First-principles data

compound; space group; case; theory; remark; highest-frequency Γ mode without LO–TO splitting [cm-1]
Fe4PdPt3; Pmmm, orthorhombic; -; EAM (force field); without LO-TO splitting; 242
Bi2O6U; P-3m1, trigonal; under biaxial strain of +0.5% in the (0001) plane; DFT (r2SCAN); without LO-TO splitting; 642
Li5HCl4; I4/mmm; -; DFT-PBEsol; without LO-TO splitting; 918
Pb3SeTe5Zn3; P3m1, trigonal; -; PET-MAD-S 1.6 (machine-learned potential); without LO-TO splitting; 193
CdS7Zn6; R3m, rhombohedral; -; PET-OMat-S+D3(BJ) (machine-learned potential); without LO-TO splitting; 348
As3Ga2In3Sb2; I-4m2, tetragonal; -; PET-MAD-S 1.6 (machine-learned potential); without LO-TO splitting; 246
Ba3As2N; P-62m; -; PET-OMat-S+D3(BJ) (machine-learned potential); without LO-TO splitting; 764
Cu3LuP2; P-3m1, trigonal; -; hybrid DFT (HSE06); without LO-TO splitting; 295
P4Sr3Zn2; C2/m, monoclinic; -; PET-MAD-S 1.6 (machine-learned potential); without LO-TO splitting; 405
Au2Ag3; I4/mmm; -; EAM (force field); without LO-TO splitting; 156
MgGa3; Pm-3m; -; DFT-PBEsol; without LO-TO splitting; 225
Br4CuNa2; Cmmm, orthorhombic; -; DFT-PBEsol; without LO-TO splitting; 204